According to r2SCAN meta-GGA, a substitutional cerium impurity at the aluminum site in ordered Sc0.125Al0.875N (Cm) (ordered compound, not a random alloy, Wyckoff site 2a, 4 × N at d_avg = 1.91 Å) (remark: this charge state isn't settled) has a Bader charge on Ce for defect charge state q = +2 of 2.04 e.